Crystal; Space group; System; Functional; Remark; Result
dissociation of adsorbed SiClN(C(CH3)(NCH(CH3)2))(CH(CH3)2) into adsorbed iPr-amd and adsorbed SiCl on Co/Si-terminated CoSi(100); -; iPr-amd: N,N'-diisopropylacetamidinate; rev-vdW-DF2; this method missed its lab check; energy barrier for the surface reaction from the adsorbed initial state 0.12 eV
α-Al2O3; -; vacancy–C defect pair (Va_O–C_O), charge +2, atom: C with 1 O at 1.75 Å and 3 Al at 1.96 to 2.13 Å, part of the defect; DFT (r2SCAN); -; ground-state Bader charge of C -1.71 e
Si(100)-(2×1) passivated with one F per dimer atom (two per dimer); -; "etch step (*Ge)2SiF2 → the surface without it + SiF2(g) (SiF2 leaving; once the site has reacted with 1 F2; Ge in place of two of the site's Si neighbours), surface unit cell of 1.18 nm²"; r2SCAN+rVV10; this method missed its lab check on desorption; "reaction energy with the separated products as the final state 2.97 eV; product desorption energy 0.54 eV"
Cu (111), bare; -; "reaction Ru(tmm)(CO)3 → Ru(tmm)(CO)2* + CO* (Ru(tmm)(CO)3 = tricarbonyl(trimethylenemethane)ruthenium) at a full inhibitor layer of benzenethiol (bound by PhSH → C6H5S* + ½ H2; 5.4 per nm²), surface cell area 1.48 nm², p = 10 Pa"; transition-state theory on rev-vdW-DF2//r2SCAN+rVV10; "not checked against measurements; a surface atom is drawn up, over an unknown barrier; from a constrained structure, not a true saddle; with estimated vibrations"; "Arrhenius activation energy for reaction from the adsorbed state (250 °C) 2.84 eV; log10 of the surface reaction rate constant relative to the adsorbed state, k in s⁻¹, T = 250 °C -14.3; log10 of the reaction probability per surface collision at 250 °C -29.4"
a-Si:H (10% H, H12Si108 cell); -; reaction Si-Si + H2 → Si-H + H-Si of one molecule with one Si-Si bond, at one 2.33 Å bond picked as typical, with the attacked Si bonded to 4 Si, and the leaving Si to 4 Si at angles of 89°, 111° and 134° to the bond, with the molecule beside it, before it reacts; r2SCAN+rVV10; a learned potential made the glass; "net atomic charge on the attacked Si (Bader) 0.02 e; leaving Si Bader charge 0.09 e; net atomic charge of the molecule's attacking H from Bader analysis 0.01 e; transferred-H Bader charge -0.02 e"
solid Ga(acac)(Me)2; -; molecular crystal, space group P-1, 2 formula units per primitive cell, hypothetical packing copied from the In analogue; rev-vdW-DF2; -; "mean Ga–O bond distance 1.994 angstrom; mean Ga–C bond distance 1.965 angstrom; shortest intermolecular d(C···H) 2.77 angstrom; closest intermolecular H···H contact 2.37 angstrom; closest intermolecular C···C contact 3.54 angstrom; shortest intermolecular d(Ga···O) 3.10 angstrom"
am-InGaZnO4 with a surface OH concentration of 6.9 per nm²; -; "surface Ga atom (bonded to 4 O, and to N of the adsorbate; 0.8 Å below the adsorbate-free surface's top heavy atom) beside intact adsorbed Ti(NMe2)4, surface coverage 0.86 nm⁻²"; HSE06 ΔSCF on r2SCAN+rVV10 geometries; "its lab check passed, but had no case like this; one small patch, and a learned potential made the glass; the surface is metastable, as it has a lower form; its calibration, in a metal, may not carry over"; Ga 2p3/2 XPS peak position on a binding-energy scale zeroed at the adsorbate-free surface's vacuum level and calibrated with one measured line 1121.81 eV
the reaction SiHBr2* → SiBr2* + H* on Si-terminated TiSi(210) (axes b < c < a); -; -; harmonic transition-state theory on r2SCAN+rVV10//rev-vdW-DF2; the same calculation in rev-vdW-DF2 missed its lab check on barriers; "base-10 logarithm of the forward reaction rate constant in s⁻¹ at 200 °C 8.1; base-10 logarithm of the forward reaction rate constant in s⁻¹ at 300 °C 9.0; base-10 logarithm of the forward reaction rate constant in s⁻¹ at 400 °C 9.6; 300 °C reverse rate constant per site at unit coverages, log10(k/s⁻¹) 10.0"
exit-channel complex of the gas-phase WOF4 + AlH(CH3)2 → WH(O)F3 + Al(CH3)2F ligand exchange; -; spin multiplicity 1; ωB97X-D3(BJ) (ωB97X-V for some structures); -; entropy difference ΔS vs. free reactants (298 K, 1 bar) -169.2 J/(mol K)
HfF4 (100) surface; -; reaction Hf* + 4 F* + Al(CH3)3(g) → Hf vacancy + HfF3(CH3)(g) + AlF(CH3)2(g) at a top Hf atom (originally bonded to 6 F), surface unit cell of 1.52 nm²; RPBE//r2SCAN+rVV10; r2SCAN+rVV10 missed its lab check on which materials etch; overall energy of reaction per atom etched 0.94 eV
cubic In2O3; -; Sc replacing In, C2 site of the In sublattice, no net charge, 1x10^20 defects per cm^3; r2SCAN + T-matrix and Boltzmann transport; this method missed its lab check; "phononic thermal conductivity kph at 200 K 22.1 W/m·K; phononic thermal conductivity kph at 400 K 9.44 W/m·K; phononic thermal conductivity kph at 600 K 6.25 W/m·K"
β-Si3N4; No. 176; S replacing N, N 2c site on the threefold axis, +1 charge state; PBEsol (partly with r2SCAN force constants) + T-matrix; "not checked against measurements; the defect's scattering is probably a little low; a weak resonance can come from the cell's size; this method makes the pure crystal's conductivity far too high"; resonance frequency for phonon scattering 4.9 THz
gas-phase BCl⁺ production via e⁻ + BCl(PH3) → BCl⁺ + PH3 + 2e⁻; -; -; r2SCAN-D4//ωB97X-D3(BJ); "not checked against measurements; a ground state's spin is unsure; the neutral has a lower form"; thermochemical threshold at 0 K 9.64 eV
the reaction SiH3N(CH3)2* → N(CH3)2* + SiH3* on Si-terminated hexagonal MoSi2(10-11); -; -; rev-vdW-DF2; not checked against measurements; reaction energy relative to isolated adsorbed species, without coadsorbate interactions -0.91 eV
zinc-blende ZnSe; -; Be replacing Zn, neutral charge state, defect density 1×10²⁰ cm⁻³; r2SCAN + T-matrix and Boltzmann transport; "this method missed its lab check; a lower structure may have been missed; this charge state may not be the stable one"; "κL reduction at 300 K 15 %; increase in thermal resistivity at 300 K 9.4 m K/kW"
amorphous oxide with a metal composition of In:Ga:Zn = 3:1:1; -; "O atom (neighbours Zn at 1.98 Å (which has 5 O), Zn at 2.12 Å (4 O), In at 2.14 Å (6 O), In at 2.23 Å (5 O); 3.48 Å from the defect) at an O vacancy holding one H (charge +1; as H on metal; the missing O was bonded to 2 In and 1 Zn; nearest metals In at 1.8 Å, Zn at 1.9 Å, In at 2.1 Å, In at 3.3 Å and Zn at 3.4 Å)"; DFT (r2SCAN); "not checked against measurements; a learned potential made the glass; includes a lasting rearrangement of the glass; without the cell's charged background, about 0.2 eV higher per unit of positive charge; with the core hole its sign may differ"; "initial-state ΔBE(O 1s) vs. the O mean in the defect-free film 0.20 eV; initial-state ΔBE(O 1s) vs. the same atom without the defect 0.38 eV"
Co at the coincidence interface of Ru(0001) with N-terminated wurtzite AlN(000-1); -; substituting on the most compressed Ru site, one solute atom per 0.76 nm², matched at 4:3 surface cells, rotated by 30°, AlN strained by 0.5% and 0.5%; DFT (r2SCAN); "not checked against measurements; an idealized interface, with no sites tried inside the AlN"; E_seg relative to a substitutional site in bulk Ru (negative if bound) 0.08 eV
a free-standing (001) film of 4 cation layers cut from polar orthorhombic (Pca21) ZrO2; -; polar axis c, in-plane lattice relaxed, with areas as cut, bare, faces named by its polarization as cut; HSE06 on r2SCAN+rVV10 geometries; not checked against measurements; parent-crystal ΔE vs. bulk monoclinic (P21/c) 62.7 meV per cation
single interstitial Al atom in a-Ta2O5; -; Fermi level in the centre of the gap; PBEsol on r2SCAN geometries; "not checked against measurements; a learned potential made the glass"; lowest-energy charge state 3 e
parallel-aligned MoS2 bilayer undergoing in-plane interlayer translation from AbA BcB to AbA CaC registry; -; stacking notation starts at the bottom, capitals mark anions; optB86b-vdW; not checked against measurements; "lattice constant (fixed at the monolayer value) 3.161 angstrom; electrostatic potential step change (top − bottom, in vacuum) 118.3 mV; half the magnitude of the change in 2D out-of-plane polarization on switching 0.524 pC/m; monolayer 2D elastic constant C11 138.8 N/m; monolayer 2D elastic constant C12 32.5 N/m"
vapor-phase oxidative addition reaction between Rh(acac)(CO) and HCl yielding RhH(acac)Cl(CO); -; acac: acetylacetonate; ωB97X-D3(BJ); -; "ΔSr(T = 298 K, P = 1 bar) -144.0 J/(mol K); ZPE contribution to the enthalpy of reaction 8.8 kJ/mol"
amorphous In-Ga-Zn oxide (In:Ga:Zn = 1:3:2); -; "Zn atom (bonded to 5 O; 3.66 Å from the defect) at interstitial H (charge -1; as a hydroxyl; nearest metals Ga at 2.4 Å, Zn at 2.5 Å, In at 3.1 Å, Ga at 3.4 Å and Zn at 3.7 Å)"; DFT (r2SCAN); "such values missed their lab check; a learned potential made the glass; it may ionize in a larger cell; metals trap two of the electrons, and in HSE06 such forms are almost never as stable as charge +1"; "⁶⁷Zn C_Q -13.6 MHz; asymmetry parameter of the nuclear quadrupole interaction 0.31"
1L-WS2; -; recoil ejection of S from the surface, kick 25° from the outward normal at a random open azimuth to the S atom, which has 3 S-W bonds to the surface and is outermost, 1.39 nm² cell at 0 K, one trajectory after a recoil of 6.614 eV; r2SCAN molecular dynamics; -; "restoring force on S at 10.34 fs 4.30 eV/Å; restoring force on S at 21.75 fs 3.74 eV/Å; restoring force on S at 43.32 fs 1.53 eV/Å; restoring force on S at 77.3 fs 0.22 eV/Å; restoring force on S at 124.01 fs 0.10 eV/Å; restoring force on S at 174.97 fs 0.11 eV/Å"
CoSi2; No. 225; 1/2[1-10](111) slip, glide-plane interlayer distance 1.54 Å, compressed 3% perpendicular to the slip plane, enthalpy at that constant normal stress; RPBE on r2SCAN geometries; not checked against measurements; unstable stacking fault energy γ_usf with in-plane relaxation also allowed 1126 mJ/m²